Simulation summary

According to DFT-PBEsol, Sn substituting for Al (site 3 of 4) in Ga3Al4As4Sb3 (Cm) (1 in 12) has a lattice constant a of 7.228 Å, a lattice constant b of 4.174 Å, a lattice constant c of 23.93 Å, a mean distance from the doped site to its 4 nearest neighbours of 2.755 Å and a change in volume per atom of 1.396 %.
According to DFT-PBE, AsNbO₄ (Pna2₁, no. 33) (remark: doubtful: it includes the strain energy of another functional's geometry) has an energy of formation of -2.02 eV per atom.
According to DFT-PBE, CoNi₂RuSi₈ (P4/mmm, no. 123) has an energy of formation of -0.39 eV per atom.
At the r2SCAN+D3(BJ)-ATM level, the (100) surface of La3Sc (Imm2) (3.6 Å film) shows a work function of 2.63 eV.
According to DFT (LDA), Mg substituting for Al (site 1 of 2) in CdAl2S4 (I-4) (1 in 10) (remark: doubtful) has a net spin moment of the cell of 0.329 μB and a largest spin moment on one atom of 0.026 μB.
At the DFT (LDA) level, the (11-20) surface of GaAlAsSb (P3m1) (6.3 Å film) shows a calculated smallest direct gap of 0.917 eV.
At the r2SCAN+rVV10 level, the SnSi₂ (112̄0) surface (P3m1, no. 156) (8.3 Å film, hydrogen-capped) shows a surface energy relative to the bulk and H2 molecules of 0.248 J/m².
According to DFT-PBE, spinel CdAl₂O₄ (Fd3̄m, no. 227) has a density of 5.025 g/cm³, a mean distance to the nearest neighbour of 1.986 Å, a lattice constant a of 8.476 Å and a mean distance from Cd to its 4 nearest neighbours of 2.135 Å.
According to SCC-DFTB (tight binding), a neutral Siᵢ center in R8 Si (R3̄, no. 148) (32-atom cell, from the pure elements) has a defect formation energy of 4.07 eV.
According to DFT-PBEsol, a neutral V(O) center in Ba₂ZrTiO₆ (Fm3̄m, no. 225) (30-atom cell, from the pure elements) has a defect formation energy of 6.09 eV.
At the RPBE level, the InGa₂PAs₂ (112̄0) surface (P3m1, no. 156) (10.3 Å film) shows an ionization potential of 4.92 eV.
At the MACE-MPA-0+D3(BJ) (machine-learned potential) level, a Cd(Al) center (site 1 of 4) in Al₇PAs₆ (Cm, no. 8) (1 in 14) shows a substitution energy of 1.34 eV.